| formula | space group | system | method | remark | result |
|---|---|---|---|---|---|
| Al8C2S7O | Cm | (010) in-plane biaxial strain of +1.5%, no out-of-plane cell relaxation | r2SCAN | doubtful | hole effective mass (harmonic mean over directions) 1.173 m_0 |
| Sr4Pd8Bi3Sb | Fmm2 | - | PBEsol | - | average volume per atom 23.5 Å^3/atom |
| Ru7Co | Fm-3m | - | SevenNet-0 (machine-learned potential) | - | modulus of rigidity (Hill average) 20.76 GPa; Young's modulus E in the Hill approximation 60.73 GPa; single-crystal elastic constant C11 291.2 GPa; single-crystal elastic constant C12 261.5 GPa; single-crystal elastic constant C44 25.98 GPa; Poisson's ratio (Hill) 0.463 |
| LaB2C | R-3m | - | MACE-MPA-0 (machine-learned potential) | without LO-TO splitting | highest-frequency Γ mode without LO–TO splitting 1320 1/cm |
| GaIn5As3Sb3 | Pmm2 | +1.5% (100) biaxial strain | r2SCAN | - | E_strain 4.343 meV atom⁻¹; mean in-plane stress σ_∥ (positive = tensile) 1.507 GPa |
| GaInAl4N2 | P-6m2 | - | PET-OMat-S (machine-learned potential) | - | average volume per atom 14.0 Å^3/atom |
| CuNi6Mn | P4/mmm | - | OFR2 | doubtful: it includes the strain energy of another functional's geometry | ΔE_f -0.05 eV/atom |
| AuCaF5 | P-1 | - | PBEsol | - | ΔE_f -2.27 eV/atom |